crystal & symmetry & system & method & remark & result \\
\hline
monoclinic ordered Sb$_2$Se$_2$Te$_{0.5}$S$_{0.5}$ & P2/m & - & r2SCAN+D3(BJ) & - & highest Gamma-point phonon wavenumber of the calculated cell 208.7 cm^-1; mixing enthalpy with respect to R$\bar{3}$m Sb$_2$Se$_2$Te and R$\bar{3}$m Sb$_2$Se$_2$S 19.34 meV/atom \\
tetragonal ordered Mg$_{0.5}$Hg$_{0.5}$PbP$_2$ & I$\bar{4}$ & - & DFT (r2SCAN) & - & highest Gamma-point phonon wavenumber of the calculated cell 355.3 cm^-1 \\
tetragonal beryllium sulphide & P4$_2$/mnm & - & DFT (r2SCAN) & - & highest Gamma-point phonon wavenumber of the calculated cell 619.7 cm^-1 \\
orthorhombic Ta$_2$Al$_3$Co$_3$ & C222 & - & PET-OMat-S (machine-learned potential) & - & highest Gamma-point phonon wavenumber of the calculated cell 393.6 cm^-1 \\
monoclinic ordered Ba$_{1.5}$Sr$_{1.5}$OS$_2$ & Cm & - & hybrid DFT (HSE06) & - & highest Gamma-point phonon wavenumber of the calculated cell 329.4 cm^-1; mixing enthalpy with respect to P$\bar{3}$m1 Ba$_3$OS$_2$ and P$\bar{3}$m1 Sr$_3$OS$_2$ 18.26 meV/atom \\
In4NSbPAs & Cm & - & DFT (PBEsol) & - & highest Gamma-point phonon wavenumber of the calculated cell 488.1 cm^-1; mixing enthalpy with respect to Cm In$_4$NP$_2$As and Cm In$_4$NSb$_2$As -6.655 meV/atom \\
PbTiO3 & Imma & - & DFT (PBEsol) & doubtful & highest Gamma-point phonon wavenumber of the calculated cell 758.4 cm^-1 \\
tetragonal RhSn$_2$ & I4/mcm & - & SevenNet-0 (machine-learned potential) & - & highest Gamma-point phonon wavenumber of the calculated cell 166.4 cm^-1 \\
hexagonal ordered Sn$_{0.5}$Si$_{0.5}$O$_2$ & P6$_3$ & - & MACE-MPA-0+D3(BJ) (machine-learned potential) & - & highest Gamma-point phonon wavenumber of the calculated cell 1080 cm^-1 \\
Ga5N3O3 & Pmm2 & - & r2SCAN+D3(BJ) & - & highest Gamma-point phonon wavenumber of the calculated cell 859.9 cm^-1 \\
tetragonal CrNi$_4$ & I4/m & - & MACE-MPA-0 (machine-learned potential) & - & highest Gamma-point phonon wavenumber of the calculated cell 256.1 cm^-1 \\
Mg2NiO3 & Immm & -1% uniaxial strain along [100] & PBE0-1/3 & - & highest Gamma-point phonon wavenumber of the calculated cell 598.7 cm^-1; maximum site-projected spin moment 1.756 Bohr magnetons; energy difference ΔE with respect to the unstrained lattice 0.949 meV/atom; stress along the uniaxial loading direction (positive for tension) -3.360 GPa \\
RbK2ScCl6 & R-3 & - & DFT (LDA) & - & highest Gamma-point phonon wavenumber of the calculated cell 302.4 cm^-1 \\
HfZrIr2As2 & P-4m2 & - & DFT (r2SCAN) & - & highest Gamma-point phonon wavenumber of the calculated cell 247.1 cm^-1; mixing enthalpy with respect to F$\bar{4}$3m ZrIrAs and F$\bar{4}$3m HfIrAs -0.412 meV/atom \\
monoclinic NaLiH$_4$O$_2$BrI & Pm & - & MACE-MPA-0 (machine-learned potential) & - & highest Gamma-point phonon wavenumber of the calculated cell 3379 cm^-1 \\
tetragonal SrCaHgGe & I$\bar{4}$m2 & - & DFT (PBEsol) & - & highest Gamma-point phonon wavenumber of the calculated cell 174.2 cm^-1; mixing enthalpy with respect to Fm$\bar{3}$m Sr$_2$HgGe and Fm$\bar{3}$m Ca$_2$HgGe 10.21 meV/atom \\
monoclinic BaSr$_2$NiO$_4$ & C2/c & - & hybrid DFT (HSE06) & - & highest Gamma-point phonon wavenumber of the calculated cell 625.4 cm^-1; maximum site-projected spin moment 1.510 Bohr magnetons; mixing enthalpy with respect to R$\bar{3}$c Ba$_3$NiO$_4$ and R$\bar{3}$c Sr$_3$NiO$_4$ 18.06 meV/atom \\
InGa2AlSb2As2 & Amm2 & - & DFT (r2SCAN) & - & highest Gamma-point phonon wavenumber of the calculated cell 331.6 cm^-1; mixing enthalpy with respect to Amm2 InGa$_2$AlSb$_4$ and Amm2 InGa$_2$AlAs$_4$ 34.11 meV/atom \\
NbVF6 & I4/mmm & +1% uniaxial strain along [110], other dimensions held & DFT (r2SCAN) & - & highest Gamma-point phonon wavenumber of the calculated cell 594.4 cm^-1; maximum site-projected spin moment 2.258 Bohr magnetons; energy difference ΔE with respect to the unstrained lattice 1.205 meV/atom; stress along the uniaxial loading direction (positive for tension) 2.330 GPa \\
tetragonal NbGa$_3$ & I4/mmm & - & MACE-MPA-0 (machine-learned potential) & - & highest Gamma-point phonon wavenumber of the calculated cell 240.8 cm^-1 \\
monoclinic CdCl$_3$ & C2 & - & N12 & doubtful: it relaxed to a cell whose proportions differ from the given one's by over 8% & highest Gamma-point phonon wavenumber of the calculated cell 285.8 cm^-1 \\
monoclinic ordered Cs$_{1.5}$Rb$_{1.5}$Au$_2$I & C2/m & - & DFT (r2SCAN) & - & highest Gamma-point phonon wavenumber of the calculated cell 96.83 cm^-1; mixing enthalpy with respect to Immm Cs$_3$Au$_2$I and Immm Rb$_3$Au$_2$I 3.126 meV/atom \\
rhombohedral Sr$_2$MgN$_6$C$_6$O$_6$ & R$\bar{3}$ & - & r2SCAN+D3(BJ)-ATM & - & highest Gamma-point phonon wavenumber of the calculated cell 1580 cm^-1 \\
orthorhombic ordered Al$_{0.75}$Ga$_{0.25}$P$_{0.5}$As$_{0.5}$ & Amm2 & - & hybrid DFT (HSE06) & - & highest Gamma-point phonon wavenumber of the calculated cell 425.3 cm^-1 \\
orthorhombic PbSn$_3$Se$_2$S$_2$ & Cmmm & - & DFT (r2SCAN) & - & highest Gamma-point phonon wavenumber of the calculated cell 203.2 cm^-1 \\
monoclinic Ti$_2$AlN & C2/m & - & SevenNet-0 (machine-learned potential) & - & highest Gamma-point phonon wavenumber of the calculated cell 547.1 cm^-1 \\
rhombohedral CaFCl & R$\bar{3}$m & - & r2SCAN+D3(BJ) & - & highest Gamma-point phonon wavenumber of the calculated cell 361.4 cm^-1 \\
L12 VNi3 & Pm-3m & - & PET-OMat-S (machine-learned potential) & - & highest Gamma-point phonon wavenumber of the calculated cell 273.0 cm^-1 \\
monoclinic Zr$_2$SnSe$_5$Te & Cm & - & r2SCAN+D3(BJ) & - & highest Gamma-point phonon wavenumber of the calculated cell 249.3 cm^-1 \\
triclinic ordered AuSn$_{0.5}$Ge$_{0.5}$As & P1 & - & SevenNet-l3i5 (machine-learned potential) & - & highest Gamma-point phonon wavenumber of the calculated cell 236.4 cm^-1; mixing enthalpy with respect to C2 AuSnAs and C2 AuGeAs 5.579 meV/atom \\
orthorhombic Rb$_4$SnPbAs$_4$ & I222 & - & hybrid DFT (HSE06) & - & highest Gamma-point phonon wavenumber of the calculated cell 217.6 cm^-1; mixing enthalpy with respect to Ibam Rb$_2$SnAs$_2$ and Ibam Rb$_2$PbAs$_2$ 1.009 meV/atom \\
orthorhombic Cs$_2$KNaOI$_2$ & Immm & - & DFT (r2SCAN) & - & highest Gamma-point phonon wavenumber of the calculated cell 273.5 cm^-1 \\